Computed values

Rh5GaAl2 (Pbam); DFT-r2SCAN; Re εr at 633 nm wavelength -1.5; ε″(633 nm) 25
Ta2NiPd6 (Fmmm); DFT-r2SCAN; Re εr at 633 nm wavelength 2.6; ε″(633 nm) 27
AlPd6La2 (R-3m); DFT-r2SCAN; Re εr at 633 nm wavelength 8.5; ε″(633 nm) 16
MoZrP (Pnma); DFT-r2SCAN; Re εr at 633 nm wavelength 6.5; ε″(633 nm) 17
Rh3Cr2 (I4/mmm); DFT-r2SCAN; Re εr at 633 nm wavelength -15; ε″(633 nm) 29
Ni2Sc4C5 (Pmm2); DFT-r2SCAN; Re εr at 633 nm wavelength 6.9; ε″(633 nm) 18
Zn2Cu2Ba3Sb4 (P-3m1); r²SCAN+rVV10; Re εr at 633 nm wavelength 13; ε″(633 nm) 19
Bi6PdBa2 (P-3m1); r²SCAN+rVV10; Re εr at 633 nm wavelength -10; ε″(633 nm) 20
Sc2SnO2 (I4/mmm); DFT-r2SCAN; Re εr at 633 nm wavelength 2.9; ε″(633 nm) 5.0
Zn3Rh2Ca2 (C2/m); DFT-r2SCAN; Re εr at 633 nm wavelength -6.0; ε″(633 nm) 12
AuPd9Sc2 (P4/mmm); DFT-r2SCAN; Re εr at 633 nm wavelength 11; ε″(633 nm) 20
Al3NiY2 (P63/mmc); DFT-r2SCAN; Re εr at 633 nm wavelength 3.3; ε″(633 nm) 21
Zn5Cu4Fe (P4/mmm); DFT-r2SCAN; Re εr at 633 nm wavelength -13; ε″(633 nm) 12
AlRh2Sc8 (Imm2); DFT-r2SCAN; Re εr at 633 nm wavelength -0.81; ε″(633 nm) 18
Mo3Al4Ge2 (C2); DFT-r2SCAN; Re εr at 633 nm wavelength 10; ε″(633 nm) 16
CdPt2LiH (P4/mmm); DFT-r2SCAN; Re εr at 633 nm wavelength -0.15; ε″(633 nm) 14
Fe4ScY (F-43m); DFT-r2SCAN; Re εr at 633 nm wavelength -4.3; ε″(633 nm) 26
CoSrGe3 (I4mm); DFT-r2SCAN; Re εr at 633 nm wavelength -0.42; ε″(633 nm) 17
RuCoMg2La6 (Fm-3m); DFT-r2SCAN; Re εr at 633 nm wavelength -5.7; ε″(633 nm) 14
Ag4TeS4 (I4/m); DFT-r2SCAN; Re εr at 633 nm wavelength 6.8; ε″(633 nm) 2.5
InHf3P (Cmcm); DFT-r2SCAN; Re εr at 633 nm wavelength 3.3; ε″(633 nm) 18
NbAuGa2 (P4/mmm); DFT-r2SCAN; Re εr at 633 nm wavelength 8.4; ε″(633 nm) 17
Co6W7 (R-3m); DFT-r2SCAN; Re εr at 633 nm wavelength -0.61; ε″(633 nm) 31
orthorhombic PdSe2; r²SCAN+rVV10; Re εr at 633 nm wavelength 8.3; ε″(633 nm) 18